PrOs4As12 (Im-3): calculated and measured properties

Debye temperature
- lab: 260 K (skutterudite, single crystal, calorimetric, from fit above 10 K, specific heat)
- calculated, r²SCAN: 383 K